Compound; Symmetry; System; Method; Remark; Result
KLiZn₃O₄; Cm, No. 8; -; DFT (r2SCAN); -; "lowest zone-center optical phonon frequency (negative if imaginary) 102.7 cm^-1; direction-averaged optical dielectric constant 3.662; n_∞ (orientational average) 1.914"
Y₂O₂BrI; P4mm, No. 99; strained +2.25% in shear between [110] and [001]; rVV10; without LO-TO splitting; highest Γ-point phonon frequency 514 cm^-1
Cu₂CdSnSe₃Te; Cm, No. 8; ε_biax = -0.5% in the (010) plane; BEEF-vdW; -; volume 27.4 Å3/atom
CsHgSb; R3m, No. 160; -; DFT (LDA); doubtful: it includes the strain energy of another functional's geometry; heat of formation -0.34 eV/atom
B₂PAs; I4̄2d, No. 122; ε_biax = +0.8% in the (100) plane; hybrid DFT (HSE06); -; calculated band gap 1.78 eV
Ca₃Zn₂Ga; P4/mmm, No. 123; ε_biax = +0.5% in the (100) plane; PET-OMAD-S (machine-learned potential); -; volume 23.7 Å3/atom
BaY; Pmmn, No. 59; -; HSE12s; -; "electronic density of states near the Fermi level (within about 0.2 eV) 1.292 states/eV per atom; mean Fermi velocity ⟨v_F⟩ 2.428 10⁵ m/s"
Sr2Ga3Al5; P-4m2; -; DFT (r2SCAN); -; volume 21.5 Å3/atom
Sc2SnSe; R-3m; -; r2SCAN-L; doubtful: it relaxed to a cell whose proportions differ from the given one's by over 8%; volume 23.0 Å3/atom
CdSn₂I₄Br₂; C2/m, No. 12; -; rVV10; -; "G_Hill 7.42 GPa; aggregate Young's modulus Y (VRH) 19.54 GPa; maximum zone-centre phonon frequency ω_max of the modelled cell 137.9 cm^-1; Poisson's ratio (Hill) 0.317"
Cu5Au; P2/m; -; r2SCAN+SOC; -; volume 12.5 Å3/atom
Be₂CdZnTe₂Se₂; Pmm2, No. 25; -; DFT (r2SCAN); -; m_e* 0.22 m_e
LiSrCuCl₅F; P1, No. 1; -; DFT (r2SCAN); -; "mass density 3.055 g/cc; mean NN distance 2.208 Å; cell length a 5.943 Å; lattice parameter b 5.952 Å; unit cell dimension c 6.089 Å; mean separation ⟨d⟩ between fluorine and its 2 closest neighbors 1.946 Å"
LuWN₃; R3c, No. 161; -; SCAN; doubtful: it includes the strain energy of another functional's geometry; heat of formation -1.09 eV/atom
ZrV₄Hf; F4̄3m, No. 216; -; hybrid DFT (HSE06); -; electronic density of states near the Fermi level (within about 0.2 eV) 1.667 states/eV per atom
Ti₂TaMo₃; Cmmm, No. 65; [100] axis strained uniaxially by +1%; EAM (force field); -; volume 16.5 Å3/atom